At the MS2 level, Ni4GeSi3 in R3 (remark: doubtful: it includes the strain energy of another functional's geometry) shows a formation enthalpy of -0.3 eV/atom.
At the PET-MAD-S 1.6 (machine-learned potential) level, Sn2SeS3 in R-3m shows a formation enthalpy of -0.5 eV/atom.
According to DFT-PBE, Cd4YSbSO3 in P4mm has a formation enthalpy of -1.0 eV/atom.
Measurements on Fe2O3 (α, R-3c) find a formation enthalpy of -824.2 kJ/mol, or -1.708 eV/atom (298 K). At the r²SCAN+rVV10 level, Fe2O3 in R-3c (remark: doubtful: it includes the strain energy of another functional's geometry) shows a formation enthalpy of -1.3 eV/atom.
At the PET-OMat-S (machine-learned potential) level, Al3CuAg in P3m1 shows a formation enthalpy of -0.1 eV/atom.
At the DFT-PBEsol level, Ga3AlIn8P12 in P1 shows a formation enthalpy of -0.3 eV/atom.
According to DFT (LDA), Pt2SSe2Te in Pm (remark: doubtful: it includes the strain energy of another functional's geometry) has a formation enthalpy of -0.4 eV/atom.
According to rev-vdW-DF2, Ge4S2TeSe in Cm has a formation enthalpy of -0.2 eV/atom.